Calculated properties

## CaY(BO3)(CO3) [P2/c]
PBEsol, at the ground state's structure results
Ce(III) 5d level depth below EC (est.): 0.65 eV

## CsRbAg2PdTe3 [P21/m], (001) surface
RPBE results
remark: on (001), next to Rb and Te
activation barrier Ea for dissociating gaseous O2 on the surface, calculated with the RPBE functional: 0.36 eV
activation barrier Ea for O2(ads) dissociation calculated with the RPBE functional: 0.59 eV
RPBE transition-state energy for O2 dissociation: 0.36 eV

## Ti2CoAl3 [P-4m2], (113) surface
DFT (r2SCAN) results
work function φ: 4.4 eV

## KGdSiO4 [Pnma]
hybrid DFT (HSE06) results
theoretical smallest valence-to-conduction band separation at the same k-point: 5.73 eV

## Ir4OsPdTa2 [No. 123]
DFT (r2SCAN) results
magnetization M: 0.0 μB/atom

## CaFe3O12Ti4 [No. 204]
hybrid DFT (HSE06) results
formation enthalpy: -2.7 eV atom⁻¹

## C4A3 [No. 217], ion: O, by: vacancy, directions: 3
r2SCAN (on a learned potential's structures, which DFT didn't relax again where its forces were small, with any size correction from that potential's own relaxations) results
remark: here with no correction for the supercell's size
migration barrier Em for 3D O diffusion by the vacancy mechanism: 2.24 eV

## Hf11Ti35VSi [Pm]
DFT (r2SCAN) results
magnetization M: 0.0 μB/atom